Computed values

YSi3 (Cmcm, no. 63); r2SCAN+rVV10; net magnetic moment μ 0.00 μ_B/atom
TiV(PO4)3 (R-3, no. 148), (01-12) facet; HSE06, as a correction to r2SCAN+U+rVV10; ionization potential from the HSE06 hybrid functional 10.28 eV; depth of the HSE06 conduction band edge below the vacuum level at the most stable surface 7.44 eV
Li2Zr5N6 (R-3m); r2SCAN; net magnetic moment μ 0.00 μ_B/atom
KGaSe2 (I-4m2, no. 119), (211) facet; r2SCAN+rVV10; E_surf 0.47 J/m2